Calculated properties

wurtzite ZnO with Ca on 8.33% of the cation sites, (0001) film at -2% biaxial strain, one quasi-random Zn44Ca4O48 cell, single domain | r²SCAN+rVV10 (remark: not checked against measurements) | elastic constant C11 199 GPa | elastic constant C12 133 GPa | elastic constant C13 124 GPa | elastic constant C33 230 GPa | elastic constant C44 29 GPa
wz-ZnO with a cation-site Be concentration of 8.33%, (0001) film at -1% biaxial strain, one quasi-random Zn44Be4O48 cell, single domain | DFT-LDA (remark: not checked against measurements) | elastic constant C11 233 GPa | elastic constant C12 143 GPa | elastic constant C13 128 GPa | elastic constant C33 270 GPa | elastic constant C44 40 GPa
polar o-ZrO₂ with 9.38% of the cations replaced by Ti, stress-free, one quasi-random Zr29Ti3O64 cell, single domain, axis 1 the long one and 3 along the polarization as counted from fluorite | r2SCAN meta-GGA (remark: not checked against measurements) | elastic constant C11 267 GPa | elastic constant C22 370 GPa | elastic constant C33 369 GPa | elastic constant C23 117 GPa | elastic constant C13 70 GPa | elastic constant C12 98 GPa
Zr-doped wurtzite GaN with Zr on 6.25% of cation sites and charge-compensating vacancies on 2.08% of cation sites, stress-free, one quasi-random Ga44Zr3N48 cell, single domain | HSE06 hybrid DFT (remark: not checked against measurements) | elastic constant C11 332 GPa | elastic constant C12 131 GPa | elastic constant C13 99 GPa | elastic constant C33 347 GPa | elastic constant C44 90 GPa
wz-ZnO with a cation-site Cd concentration of 41.7%, stress-free, one quasi-random Zn28Cd20O48 cell, single domain | r²SCAN+rVV10 (remark: not checked against measurements; the gap is narrow, which makes responses unsure) | elastic constant C11 170 GPa | elastic constant C12 119 GPa | elastic constant C13 109 GPa | elastic constant C33 166 GPa | elastic constant C44 25 GPa
polar orthorhombic (Pca21) HfO2 with Al on 12.5% of the cation sites, Ti on 6.25% of the cation sites and compensating vacancies on 3.12% of the O sites, stress-free, one quasi-random Hf26Al4Ti2O62 cell, single domain, axis 1 the long one and 3 along the polarization as counted from fluorite | DFT-LDA (remark: not checked against measurements) | elastic constant C11 300 GPa | elastic constant C22 377 GPa | elastic constant C33 357 GPa | elastic constant C23 119 GPa | elastic constant C13 76 GPa | elastic constant C12 124 GPa
polar orthorhombic (Pca21) HfO2 with Gd on 6.25% of the cation sites and compensating vacancies on 1.56% of the O sites, (111) film at -2% biaxial strain, one quasi-random Hf30Gd2O63 cell, single domain, axis 1 the long one and 3 along the polarization as counted from fluorite | GGA-PBEsol (remark: not checked against measurements) | elastic constant C11 406 GPa | elastic constant C22 390 GPa | elastic constant C33 382 GPa | elastic constant C23 137 GPa | elastic constant C13 140 GPa | elastic constant C12 173 GPa
wurtzite AlN doped with 16.7% Sc on the cation sites, with the dopants aligned in continuous columns along the c axis, stress-free, Al40Sc8N48 cell, single domain | DFT-LDA | elastic constant C11 347 GPa | elastic constant C12 155 GPa | elastic constant C13 128 GPa | elastic constant C33 283 GPa | elastic constant C44 107 GPa
polar o-HfO₂ with 6.25% of the cations replaced by Ce, (111) film at +3% biaxial strain, one quasi-random Hf30Ce2O64 cell, single domain, axis 1 the long one and 3 along the polarization as counted from fluorite | GGA-PBEsol (remark: not checked against measurements) | elastic constant C11 223 GPa | elastic constant C22 349 GPa | elastic constant C33 349 GPa | elastic constant C23 100 GPa | elastic constant C13 52 GPa | elastic constant C12 73 GPa
Al,F-codoped polar orthorhombic HfO₂ (Pca2₁) with Al on 3.12% of cation sites and F on 1.56% of anion sites, stress-free, one quasi-random Hf31AlO63F cell, single domain, axis 1 the long one and 3 along the polarization as counted from fluorite | GGA-PBEsol (remark: not checked against measurements) | elastic constant C11 366 GPa | elastic constant C22 391 GPa | elastic constant C33 387 GPa | elastic constant C23 130 GPa | elastic constant C13 109 GPa | elastic constant C12 141 GPa
polar Pca2₁ phase of HfO₂ with 6.25 cat.% Sc and 6.25 cat.% Nb, stress-free, one quasi-random Hf28Sc2Nb2O64 cell, single domain, axis 1 the long one and 3 along the polarization as counted from fluorite | DFT-LDA (remark: not checked against measurements) | elastic constant C11 421 GPa | elastic constant C22 412 GPa | elastic constant C33 397 GPa | elastic constant C23 138 GPa | elastic constant C13 131 GPa | elastic constant C12 168 GPa
polar orthorhombic (Pca21) HfO2 with Sr on 3.12% of the cation sites and compensating vacancies on 1.56% of the O sites, (111) film at -1% biaxial strain, one quasi-random Hf31SrO63 cell, single domain, axis 1 the long one and 3 along the polarization as counted from fluorite | DFT-LDA (remark: not checked against measurements) | elastic constant C11 429 GPa | elastic constant C22 396 GPa | elastic constant C33 382 GPa | elastic constant C23 135 GPa | elastic constant C13 141 GPa | elastic constant C12 176 GPa